First-principles data

Task: estimate the PET-MAD-S 1.6 (machine-learned potential) result for monoclinic WPO5 (C2/c) (remark: doubtful: it relaxed to a cell whose proportions differ from the given one's by over 8%; without LO-TO splitting).
Answer: highest optical phonon frequency at Γ 1009 1/cm

Q: What does HSE12s give for Pb5SnS6 (P2/m)?
A: The calculated Eg (direct) is 0.406 eV.

Task: estimate the WC result for trigonal Hg2YbP2 (P-3m1) (remark: doubtful: the average over energy may be far from the value at the Fermi level itself, and can even change the other way).
Answer: DOS within ~0.2 eV of EF 0.499 states/eV per atom

Q: What does PBEsol give for cubic Cu4YCa (F-43m)?
A: The average volume per atom is 17 Å³ per atom.

Q: What does PBEsol give for monoclinic K4HClBr2 (P2/m) (remark: doubtful)?
A: The hole effective mass mh* harmonically averaged over directions is 4.781 m_0.

Q: What does HSE06 give for NaSrHfNbO6 (F-43m)?
A: The average volume per atom is 13 Å³ per atom.

Task: estimate the rev-vdW-DF2 result for Ca2Ag2STeF2 (P4mm).
Answer: conduction-band effective mass 0.28 m_0

Q: What does rVV10 give for C4HAs5 (P21/c)?
A: The G_VRH is 22.97 GPa, the Young's modulus (Voigt–Reuss–Hill average) is 55.10 GPa and the Hill-averaged Poisson ratio is 0.199.